Q: What does DFT (r2SCAN) give for cubic SrCl2?
A: The incompressibility is 38 GPa.
When SrCl2 (Fm-3m) is measured, the bulk modulus is 33.5 GPa (fluorite, single crystal, 300 K, adiabatic, Hill average from single-crystal elastic constants, ultrasonic pulse).